Simulation summary

Within r2SCAN+U, the (011) surface of VSb2O5 (Pnma) (ending in O over Sb, O and VO) is found to have a sphere-integrated magnetisation of the outermost vanadium atoms of 0.69 μ_B.
Within r2SCAN+U, the (001) surface of CaTiF5 (C2/c) (ending in half a plane of CaF over F) is found to have a sphere-integrated magnetisation of the outermost titanium atoms of 0.64 μ_B.
Within r²SCAN, the hcp holmium (0001) surface (terminated by Ho over Ho) (remark: 4f moments left out) is found to have a sphere-integrated magnetisation of the outermost holmium atoms of 0.17 μ_B.
the C₂₀H₂₆MnN₄O₁₂S₂ (011) surface (P1̄) (terminated by H over H₂O and 2 O) was studied in r2SCAN+rVV10, where its sphere-integrated magnetisation of the outermost manganese atoms equals 4.19 μ_B.
The (001) surface of EuBi2O4Br (P4/mmm) (ending in half a plane of Br over Bi) was studied in r²SCAN, where its sphere-integrated magnetisation of the outermost europium atoms equals 6.00 μ_B.
Within r2SCAN+U, the (101̄) surface of SrVF₆ (strontium vanadium fluoride) (P1̄) (terminated by F over F and F) is found to have a sphere-integrated magnetisation of the outermost vanadium atoms of 0.76 μ_B.
The (110) surface of ZnScCrS₄ (zinc scandium chromium sulfide) (Imma) (terminated by half a plane of Zn over S) was studied in r²SCAN, where its sphere-integrated magnetisation of the outermost chromium atoms equals 2.67 μ_B.
Within r²SCAN, the IrAl₂In₂Ba₅O₁₃Cl (112̄0) surface (P6₃/mmc) (terminated by 4 O over Ba₅In₂Al₂IrO₅Cl) is found to have a sphere-integrated magnetisation of the outermost iridium atoms of 0.79 μ_B.